First-principles data

With vdW-DF2, we obtain for CoNi6Pd5 [Pmm2, #25] a net magnetic moment μ of 0.58 μ_B/atom.